| Compound | Space group | Theory | Result |
|---|---|---|---|
| Ba2CaMoO6 | Fm-3m | G0W0 with the Bethe-Salpeter equation (from r2SCAN) | calculated G0W0+BSE optical gap 2.96 eV; lowest G₀W₀-BSE excitation energy at Q = 0 3.01 eV; calculated electron–hole binding energy counted in the optical gap E_opt 0.87 eV |
| Na2ZnSiTe4 | Pc | HSEsol | formation energy per atom -0.58 eV per atom |
| MnRh2TiTe2 | I-42d | DFT (r2SCAN) | calculated minimum direct energy gap 0.38 eV |
| Y2Te3 | P21/m | DFT (PBE) | mass per unit volume 5.02 g/cm³; ΔE vs. competing phases 59 meV per atom; cohesive energy (E_coh) 4.51 eV per atom |